DFT results

## wurtzite GaN (space group P6₃mc), manganese–vacancy defect pair (Mn(Ga)–V(Ga)), charge -2, spin 3/2, about Cs symmetry, nucleus: Ga with 4 N at 1.94 to 1.96 Å, 3.21 Å from the atom with the most spin, mean of 2 alike
HSE06 results
remark: may be spin-contaminated; the isotropic part lacks core polarization
smallest-magnitude principal value of the ⁶⁹Ga hyperfine tensor: 6.52 MHz
intermediate-magnitude principal value of the ⁶⁹Ga hyperfine tensor: 6.72 MHz
⁶⁹Ga principal hyperfine coupling constant (largest in magnitude): 8.46 MHz

## zincblende GaAs, tantalum interstitial defect, charge +2, spin 3/2, about Td symmetry, nucleus: Ga with 4 As at 2.44 to 2.48 Å, 4.72 Å from the atom with the most spin, mean of 12 alike
HSE06 results
remark: the isotropic part lacks core polarization
smallest-magnitude principal value of the ⁶⁹Ga hyperfine tensor: 6.97 MHz
intermediate-magnitude principal value of the ⁶⁹Ga hyperfine tensor: 7.03 MHz
⁶⁹Ga principal hyperfine coupling constant (largest in magnitude): 8.47 MHz

## monoclinic Ga₂O₃, beryllium–indium defect pair (Be(Ga)–In(Ga)), charge +1, spin 1, on the Ga site with 4 O at a mean 1.84 Å and the Ga site with 6 O at a mean 2.00 Å, about C1 symmetry, nucleus: Ga with 6 O at 1.91 to 2.11 Å, 4.19 Å from the atom with the most spin
HSE06 results
remark: the isotropic part lacks core polarization
smallest-magnitude principal value of the ⁶⁹Ga hyperfine tensor: -16.2 MHz
intermediate-magnitude principal value of the ⁶⁹Ga hyperfine tensor: -16.4 MHz
⁶⁹Ga principal hyperfine coupling constant (largest in magnitude): -16.8 MHz